Within DFT-HSE06, a H interstitial defect complexed with B on the Si site in beta-trisilicon tetranitride (remark: shallow levels aren't counted) is found to have a highest stable charge state of 0 e and a lowest stable net charge of -2 e. Within DFT-r2SCAN, the (10-11) facet of Sr3CoIrO6 (No. 167) (Sr termination above O, from the bulk band edges) is found to have an E_vac − E_CBM of 2.91 eV. Within DFT-HSE06, interstitial Sn diffusion in tetragonal strontium titanium trioxide (No. 140) (q=+4) is found to have an E_mig for 3D diffusion of 2.04 eV. Within r2SCAN+rVV10 with HSE06 band edges, Br on the Se site in BiSiSe3 (No. 148) (under the most favorable growth conditions for the defect) is found to have a formation energy with the Fermi level at midgap of 0.65 eV.